| crystal | symmetry | system | method | remark | result |
|---|---|---|---|---|---|
| GaNi8Y3 | Cm | neutral Vac_Y (next to 3 Ga, 12 Ni and 1 Y), cell size N_atoms = 36 | r²SCAN | - | average outward displacement of the defect's nearest neighbors -0.199 Å; maximum atomic displacement in the host lattice 0.888 Å |
| Cu2Fe2La3Si4 | Immm | neutral Cu_La (15-fold site), cell size N_atoms = 33 | r²SCAN | - | average outward displacement of the defect's nearest neighbors -0.032 Å; maximum atomic displacement in the host lattice 0.075 Å |
| InCu4Gd | F-43m | neutral Vac_Gd, cell size N_atoms = 24 | GGA-PBEsol | - | average outward displacement of the defect's nearest neighbors -0.080 Å; maximum atomic displacement in the host lattice 0.330 Å |
| Al5GaPAs5 | Pmm2 | neutral Vac_As (site 2 of 5), cell size N_atoms = 24 | r²SCAN | - | average outward displacement of the defect's nearest neighbors -0.154 Å; maximum atomic displacement in the host lattice 0.976 Å |
| InZr6Hf | P-6m2 | neutral Vac_Zr (site 2 of 2), cell size N_atoms = 24 | r²SCAN | - | average outward displacement of the defect's nearest neighbors -0.005 Å; maximum atomic displacement in the host lattice 0.090 Å |
| Zn5HgS3Se3 | Pmm2 | neutral Vac_Se (site 1 of 3), cell size N_atoms = 24 | r²SCAN | - | average outward displacement of the defect's nearest neighbors -0.234 Å; maximum atomic displacement in the host lattice 1.825 Å |
| Nb2AsP | Cm | neutral Vac_Nb (site 4 of 4), cell size N_atoms = 24 | r²SCAN | - | average outward displacement of the defect's nearest neighbors -0.022 Å; maximum atomic displacement in the host lattice 0.107 Å |
| Mo2TiWSe8 | Pmm2 | neutral Vac_Mo (site 2 of 2), cell size N_atoms = 24 | r2SCAN+rVV10 | - | average outward displacement of the defect's nearest neighbors 0.038 Å; maximum atomic displacement in the host lattice 0.474 Å |
| Ag3Ca4Ge | R-3m | neutral Ag_Ge, cell size N_atoms = 32 | r²SCAN | - | average outward displacement of the defect's nearest neighbors 0.044 Å; maximum atomic displacement in the host lattice 0.077 Å |
| K2ScSbTe4 | P2/m | neutral Sb vacancy, 32-atom cell | r²SCAN | - | average outward displacement of the defect's nearest neighbors 0.093 Å; maximum atomic displacement in the host lattice 0.124 Å |
| YZrZn4 | F-43m | neutral Zr vacancy, 24-atom cell | r²SCAN | - | average outward displacement of the defect's nearest neighbors 0.028 Å; maximum atomic displacement in the host lattice 0.319 Å |
| Al4Pt2TaTi | Pmm2 | neutral Vac_Ti, cell size N_atoms = 32 | r²SCAN | - | average outward displacement of the defect's nearest neighbors -0.066 Å; maximum atomic displacement in the host lattice 0.271 Å |
| SnGe3S2Se2 | R3m | neutral Sn_Ge (site 2 of 3), cell size N_atoms = 32 | GGA-PBEsol | - | average outward displacement of the defect's nearest neighbors 0.086 Å; maximum atomic displacement in the host lattice 0.107 Å |
| Cd2HgZnSe4 | P-4m2 | neutral Zn vacancy, 32-atom cell | r²SCAN | - | average outward displacement of the defect's nearest neighbors -0.068 Å; maximum atomic displacement in the host lattice 0.094 Å |
| Al5AgTi4 | P4/mmm | neutral Vac_Al (site 1 of 3), cell size N_atoms = 40 | r²SCAN | - | average outward displacement of the defect's nearest neighbors -0.009 Å; maximum atomic displacement in the host lattice 0.067 Å |
| IrRh2Ni5 | I4/mmm | neutral Rh-on-Ir antisite, 32-atom cell | r²SCAN | - | average outward displacement of the defect's nearest neighbors 0.001 Å; maximum atomic displacement in the host lattice 0.013 Å |
| LuFr3F6 | I4/m | neutral Vac_F (4-fold site), cell size N_atoms = 30 | r²SCAN | - | average outward displacement of the defect's nearest neighbors 0.145 Å; maximum atomic displacement in the host lattice 0.242 Å |
| Ag3SbF12 | P-1 | neutral F vacancy (site 4 of 6), 32-atom cell | GGA-PBEsol | - | average outward displacement of the defect's nearest neighbors 0.002 Å; maximum atomic displacement in the host lattice 0.230 Å |
| Co5Ti3 | Pbam | neutral Vac_Ti (10-fold site), cell size N_atoms = 32 | r²SCAN | doubtful | average outward displacement of the defect's nearest neighbors -0.278 Å; maximum atomic displacement in the host lattice 2.194 Å |
| Co2HfP2 | P-3m1 | neutral Vac_Hf, cell size N_atoms = 30 | r²SCAN | - | average outward displacement of the defect's nearest neighbors -0.034 Å; maximum atomic displacement in the host lattice 0.034 Å |
| Ba2WAlO6 | I4/mmm | neutral Ba vacancy, 30-atom cell | r²SCAN | - | average outward displacement of the defect's nearest neighbors 0.015 Å; maximum atomic displacement in the host lattice 0.092 Å |
| Ga7P4Sb3 | Cm | neutral Vac_Sb (site 2 of 3), cell size N_atoms = 42 | r²SCAN | - | average outward displacement of the defect's nearest neighbors -0.353 Å; maximum atomic displacement in the host lattice 0.589 Å |
| Nb6WC2N5 | P1 | neutral N vacancy (site 3 of 5), 28-atom cell | r²SCAN | - | average outward displacement of the defect's nearest neighbors 0.023 Å; maximum atomic displacement in the host lattice 0.028 Å |
| CuIrMg2O6 | R3 | neutral Vac_Cu, cell size N_atoms = 40 | r²SCAN | - | average outward displacement of the defect's nearest neighbors 0.109 Å; maximum atomic displacement in the host lattice 0.133 Å |
| AlGaB2P4 | Cm | neutral P_Ga, cell size N_atoms = 32 | r²SCAN | - | average outward displacement of the defect's nearest neighbors 0.000 Å; maximum atomic displacement in the host lattice 0.290 Å |
| La6AlBi | P4/mmm | neutral La vacancy (next to 2 Al, 2 Bi and 8 La), 32-atom cell | r²SCAN | - | average outward displacement of the defect's nearest neighbors -0.148 Å; maximum atomic displacement in the host lattice 0.405 Å |
| Al6PtBa | P4/mmm | neutral Vac_Al (5-fold site), cell size N_atoms = 32 | r²SCAN | - | average outward displacement of the defect's nearest neighbors 0.056 Å; maximum atomic displacement in the host lattice 0.087 Å |
| Cd3ZnSSe3 | Pm | neutral S-on-Se antisite (site 3 of 3), 32-atom cell | HSE | - | average outward displacement of the defect's nearest neighbors -0.086 Å; maximum atomic displacement in the host lattice 0.090 Å |
| PdW4Ta5 | P4/mmm | neutral Vac_Ta (next to 4 Pd, 6 Ta and 4 W), cell size N_atoms = 40 | r²SCAN | doubtful: the result may have an error that comes from the set-up or the analysis | average outward displacement of the defect's nearest neighbors -0.044 Å |
| Ge7Si | P2_1/m | neutral Si_Ge (site 5 of 7), cell size N_atoms = 64 | r²SCAN | - | average outward displacement of the defect's nearest neighbors -0.041 Å; maximum atomic displacement in the host lattice 0.043 Å |
| CoFeSb4 | P2/m | neutral Fe_Co, cell size N_atoms = 24 | GGA-PBEsol | - | average outward displacement of the defect's nearest neighbors -0.002 Å; maximum atomic displacement in the host lattice 0.031 Å |
| Ru3RhPt2 | P3m1 | neutral Rh vacancy, 54-atom cell | r²SCAN | - | average outward displacement of the defect's nearest neighbors -0.042 Å; maximum atomic displacement in the host lattice 0.070 Å |